DFT results

| Compound | Space group | Case | Method | Remark | Result |
|---|---|---|---|---|---|
| baddeleyite (zirconium oxide) | - | C interstitial, μi = μi(pure element) for every species | r²SCAN with HSE06 band edges | a lower state may be missing; not checked against measurements | formation energy with the Fermi level at midgap 3.75 eV; ground-state defect charge for EF − EV = Eg/2 2 e |
| rutile germanium oxide | P4₂/mnm | Mg-on-Ge substitution, μi = μi(pure element) for every species | rev-vdW-DF2 with HSE06 band edges | not checked against measurements | formation energy with the Fermi level at midgap 0.36 eV; ground-state defect charge for EF − EV = Eg/2 -2 e |
| cristobalite-like germanium diselenide | I4̄2d | As-on-Se substitution, μi = μi(pure element) for every species | hybrid DFT (HSE06) | not checked against measurements | formation energy with the Fermi level at midgap 1.34 eV; ground-state defect charge for EF − EV = Eg/2 0.00 e; defect formation energy at the valence band maximum (q = +1) 0.89 eV; defect formation energy at the valence band maximum (q = 0) 1.34 eV; defect formation energy at the valence band maximum (q = -1) 2.71 eV |
| GeSi3 | P-4m2 | Ni on Ge's site, an ordered alloy, with the pure elements as reservoirs | rev-vdW-DF2 with HSE06 band edges | not checked against measurements | formation energy with the Fermi level at midgap 1.15 eV; ground-state defect charge for EF − EV = Eg/2 0.00 e |
| beta-gallia | C2/m | Pt-on-Ga substitution, Wyckoff letter i, multiplicity 4, first shell of 6 O, mean neighbour distance 2.00 Å, atoms exchanged with the pure elements | r²SCAN with HSE06 band edges | not checked against measurements | formation energy with the Fermi level at midgap 3.69 eV; ground-state defect charge for EF − EV = Eg/2 1 e |
| 2H-WS2 | P63/mmc | Ti on W's site, with the pure elements as reservoirs | r²SCAN+rVV10 with HSE06 band edges | not checked against measurements | formation energy with the Fermi level at midgap -1.31 eV; ground-state defect charge for EF − EV = Eg/2 -1 e |
| indium(III) antimonide | - | Si interstitial, μi = μi(pure element) for every species | hybrid DFT (HSE06) | an unsure finite-size correction; a lower state may be missing; not checked against measurements | formation energy with the Fermi level at midgap 2.42 eV; ground-state defect charge for EF − EV = Eg/2 2 e; defect formation energy at the valence band maximum (q = +2) 2.06 eV |
| alpha-SnO | P4/nmm | interstitial Pt, with the pure elements as reservoirs | rev-vdW-DF2 with HSE06 band edges | an unsure finite-size correction; a lower state may be missing; not checked against measurements | formation energy with the Fermi level at midgap 2.03 eV; ground-state defect charge for EF − EV = Eg/2 0.00 e |
| wurtzite beryllia | - | F-on-O substitution, μi = μi(pure element) for every species | rev-vdW-DF2 with HSE06 band edges | not checked against measurements | formation energy with the Fermi level at midgap 1.68 eV; ground-state defect charge for EF − EV = Eg/2 1 e |
| CuAu-ordered GaAlAs2 | P-4m2 | Mo on Ga's site, an ordered alloy, with the pure elements as reservoirs | rev-vdW-DF2 with HSE06 band edges | not checked against measurements | formation energy with the Fermi level at midgap 3.00 eV; ground-state defect charge for EF − EV = Eg/2 0.00 e |
| rutile (titania) | - | Er-on-Ti substitution, μi = μi(pure element) for every species | rev-vdW-DF2 with HSE06 band edges | the guest's 4f shell is frozen; not checked against measurements | formation energy with the Fermi level at midgap 0.84 eV; ground-state defect charge for EF − EV = Eg/2 -1 e |
| zinc(II) selenide | - | N-on-Se substitution, μi = μi(pure element) for every species | hybrid DFT (HSE06) | not checked against measurements | formation energy with the Fermi level at midgap 2.65 eV; ground-state defect charge for EF − EV = Eg/2 -1 e; defect formation energy at the valence band maximum (q = -1) 3.86 eV |
| rutile SnO2 | P42/mnm | Al on Sn's site, with the pure elements as reservoirs | rev-vdW-DF2 with HSE06 band edges | not checked against measurements | formation energy with the Fermi level at midgap -1.66 eV; ground-state defect charge for EF − EV = Eg/2 -1 e |
| 2H-WSe2 | P63/mmc | Pb on W's site, with the pure elements as reservoirs | hybrid DFT (HSE06) | a hybrid suits this metal reservoir poorly; not checked against measurements | formation energy with the Fermi level at midgap 5.45 eV; ground-state defect charge for EF − EV = Eg/2 -1 e; defect formation energy at the valence band maximum (q = 0) 5.60 eV; defect formation energy at the valence band maximum (q = -1) 6.21 eV; defect formation energy at the valence band maximum (q = -2) 7.33 eV |
| GaAl7N8 | Cm | C on Al's site, an ordered alloy, on the 4b site with 4 N neighbours at a mean 1.89 Å, with the pure elements as reservoirs | r²SCAN with HSE06 band edges | not checked against measurements | formation energy with the Fermi level at midgap 6.95 eV; ground-state defect charge for EF − EV = Eg/2 1 e |
| rhombohedral bismuth(III) telluride | R3̄m | C interstitial, μi = μi(pure element) for every species | r²SCAN+rVV10 with HSE06 band edges | a lower state may be missing; not checked against measurements | formation energy with the Fermi level at midgap 4.49 eV; ground-state defect charge for EF − EV = Eg/2 -2 e |